| compound | system | theory | remark | adsorbate-induced VL shift vs. the surface before adsorption [eV] |
|---|---|---|---|---|
| bare α-Al2O3(0001) | intact adsorbed SiHCl3, coverage 0.73 per nm² | r2SCAN on r2SCAN+rVV10 geometries | at best metastable, as a reacted form is lower; a bond of the surface opens | 0.32 |
| monoclinic ZrO₂(1̄11) hydroxylated to 4.5 bridged OH groups/nm² | reacted XeF2 (split into Xe (with no bond to the surface) and 2 × F (on Zr)), at a coverage of 0.75/nm² | r2SCAN on r2SCAN+rVV10 geometries | other products may be lower | 0.57 |
| NH₂/NH-terminated β-Si₃N₄(0001) with 6.0 NH₂ nm⁻² and 6.0 NH nm⁻² | intact adsorbed BF3, at a coverage of 0.67/nm² | r2SCAN on r2SCAN+rVV10 geometries | - | 1.06 |
| clean m-HfO₂(1̄11) | reacted acetic acid (split into C2H3O2 (on Hf) and H (on O)), at a coverage of 0.76/nm² | r2SCAN on r2SCAN+rVV10 geometries | other products may be lower | -0.53 |
| clean Ge(100)-p(2×2) with buckled dimers | intact adsorbed iPrOH, at a coverage of 0.78/nm² | r2SCAN on r2SCAN+rVV10 geometries | - | -0.56 |
| Si₀.₅Ge₀.₅(100)-(2×1):H with one H per dimer atom | adsorbed product of the step Si-H* + SiMe3(NMe2) → Si-SiMe3* + HNMe2, at a coverage of 0.82/nm² | r2SCAN on r2SCAN+rVV10 geometries | one random arrangement of the alloy; the product may have lower forms | -0.29 |
| hydroxylated α-quartz SiO₂(0001) (9.7 geminal OH/nm²) | intact adsorbed HfI4, at a coverage of 0.70/nm² | r2SCAN on r2SCAN+rVV10 geometries | - | 0.43 |
| AlN(0001) with 0.75 ML NH₂ and 0.25 ML NH₃ together capping every top Al atom | reacted XeF2 (split into Xe (with no bond to the surface), F (with no bond to the surface) and F (on Al)), at a coverage of 1.00/nm² | r2SCAN on r2SCAN+rVV10 geometries | the slab has an unscreened polarization field; other products may be lower | 1.15 |
| amorphous InGaZnO₄ with 6.9 OH groups/nm² | intact adsorbed HfCp(NMe2)3, at a coverage of 0.86/nm² | r2SCAN on r2SCAN+rVV10 geometries | one small patch, and a learned potential made the glass; the surface is metastable, as it has a lower form | -0.57 |
| bare Si(100), with buckled dimers (p(2×2)) | intact adsorbed AlHMe2, coverage 0.85 per nm² | r2SCAN on r2SCAN+rVV10 geometries | at best metastable, as a reacted form is lower | -0.68 |
| clean (110)-oriented InP surface | reacted O3 (split into 3 × O (on In and P)), at a coverage of 0.68/nm² | r2SCAN on r2SCAN+rVV10 geometries | other products may be lower | 0.01 |
| hydroxylated h-La₂O₃(0001) with 10.0 OH nm⁻² | adsorbed product of the step OH* + MeSO3H → O3SMe* + H2O, at a coverage of 0.83/nm² | r2SCAN on r2SCAN+rVV10 geometries | one of several forms of this termination; the surface is metastable, as it has a lower form; the product may have lower forms | 0.13 |